Computed values

Within PBEsol, monoclinic Bi2CaO4 (C2/m, monoclinic) is found to have a mean bond length at the Bi site for 3-fold coordination of 2.209 Å.